Simulation summary

Crystal & System & Theory & Remark & Core-level Ni 2p3/2 binding energy (from the Fermi level, calibrated to one measured line) [eV] \\
\hline
bare NiSi(010), in the setting Pnma, whose b is the shortest axis & Ni atom (bonded to 4 C, and to Si and 2 Ni of the surface) of intact adsorbed Ni(CO)4, coverage 0.89 per nm² & r²SCAN ΔSCF on r²SCAN+rVV10 geometries & its lab check passed, but had no case like this; the thin slab distorts; the surface is metastable, as it has a lower form; partly dissociated, with a bond stretched by over 18%; its calibration, in a metal, may not carry over; at best metastable, as a reacted form is lower; less sure for a transition metal in a compound & 854.06 \\